Computed values

SiBrI2 bound to the Si-terminated (210) face of TiSi (unit cell with b < c < a) was studied in RPBE//rev-vdW-DF2 (remark: the same calculation in rev-vdW-DF2 missed its lab check; some starts fell apart, so it may be short-lived), where its formation energy relative to HBr(g), SiH4(g), HI(g) and H2(g) equals -2.85 eV.

Within r²SCAN on r²SCAN+rVV10 geometries, a C atom (bonded to H, O and 2 C; one of 2 alike) of gaseous isopropoxodimethylaluminium dimer ([AlMe2(OiPr)]2) (free molecule) is found to have a Bader effective charge of carbon in the ground state of 0.53 e and a QTAIM charge of C in the presence of the core hole, including the hole's charge of -0.56 e.

Within r2SCAN, Ru (space group P63/mmc) (in uniaxial strain normal to (11-20), lateral lattice held) is found to have a true stress in tension at 1.2% strain of 6.84 GPa, a true stress in tension at 3% strain of 15.8 GPa, a true stress in tension at 6% strain of 27.5 GPa and a true stress in tension at 9% strain of 35.7 GPa.

The complex formed by a P substitutional on Si and a P substitutional on Si (P_Si–P_Si) in beta-trisilicon tetranitride (charge -1, spin 1/2, about C1 symmetry, nucleus: P with 2 N at 1.73 to 1.76 Å, part of the defect and with the most spin) was studied in PBEsol on HSE06 geometries (remark: this charge is never the stable one), where its N↑ − N↓ in the atom's Voronoi cell equals 0.528 electrons.

N(CH3)2 loss from surface-bound Al(N(CH3)2), with both fragments remaining adsorbed, on Al/Rh-terminated RhAl(110) was studied in harmonic transition-state theory on r²SCAN+rVV10//rev-vdW-DF2 (remark: the same calculation in rev-vdW-DF2 missed its lab check on barriers), where its log10 k_fwd (s⁻¹) at 200 °C equals -1.6, its log10 k_fwd (s⁻¹) at 300 °C equals 0.7, its log10 k_fwd (s⁻¹) at 400 °C equals 2.3 and its log10 of the site-normalized backward rate constant in s⁻¹ at unit coverages, 300 °C equals 9.6.

Within scalar-relativistic r²SCAN, the isolated neutral Ru–Re diatomic system (energetically lowest electronic state obtained) is found to have a gap from the lowest to the next electron configuration found with the atoms 0.8 Å apart of 0.07 eV, a gap from the lowest to the next electron configuration found with the atoms 0.9 Å apart of 0.01 eV, a gap from the lowest to the next electron configuration found with the atoms 1 Å apart of 0.28 eV, a gap from the lowest to the next electron configuration found with the atoms 1.1 Å apart of 0.01 eV, a gap from the lowest to the next electron configuration found with the atoms 1.2 Å apart of 0.41 eV and a gap from the lowest to the next electron configuration found with the atoms 1.3 Å apart of 0.70 eV.

Within rev-vdW-DF2, the reaction HCO* → CH* + O* on W(110) (remark: not checked against measurements) is found to have a ΔE_rxn (species adsorbed separately) of -1.98 eV.

An O atom (bonded to 2 Ga and 1 Zn; 3.51 Å from the defect) at an O vacancy holding one H (charge -1; as H on metal; the missing O was bonded to 3 Ga; nearest metals Ga at 1.6 Å, Ga at 1.8 Å, Ga at 2.1 Å, Ga at 3.4 Å and Ga at 3.6 Å) in amorphous indium gallium zinc oxide with an atomic ratio of In:Ga:Zn = 1:3:2 was studied in r2SCAN (remark: such values missed their lab check; a learned potential made the glass; metals trap two of the electrons, and in HSE06 such forms are almost never as stable as charge +1), where its ¹⁷O quadrupole coupling constant (C_Q) equals 4.13 MHz and its η (EFG) equals 0.58.

Within PBEsol, P migration by the vacancy mechanism in C54 TiSi2 (space group Fddd) (path: the lowest for long-range travel along one line, on Si's site, paired with a vacancy of Si) (remark: not checked against measurements) is found to have a migration barrier of 0.88 eV.

wz-Al0.75Sc0.25N with a cation-site B concentration of 8.33% ((0001) thin film under -1% biaxial strain, one quasirandom Al32Sc12B4N48 supercell, monodomain state) was studied in r²SCAN+rVV10 (remark: not checked against measurements), where its piezoelectric tensor component e33 equals 1.96 C/m², its piezoelectric tensor component e31 equals -0.62 C/m², its piezoelectric tensor component e15 equals -0.34 C/m² and its effective piezoelectric stress coefficient e31,f of a clamped film equals -1.54 C/m².

Within PBEsol + dilute-defect thermodynamics, the Ca vacancy (V_Ca) in rhombohedral CaSi2 (calcium disilicide) (space group R-3m) (remark: not checked against measurements) is found to have an effective E_f of the defect in stoichiometric material at low T of 0.98 eV.

the reaction in water with HF and V(O)(OH)2(OV(O)(OH)2) as reactants and V(O)F(OH)2 and V(O)(OH)3 as products (undissociated species, c = 1 mol/L, pure H2O as implicit solvent only) was studied in PBE0-D3(BJ)/SMD//B3LYP-D4 (remark: checked against only a few measurements; the continuum hydrates HF too weakly), where its Gibbs free energy change for the reaction at 25 °C equals -17.9 kJ mol⁻¹.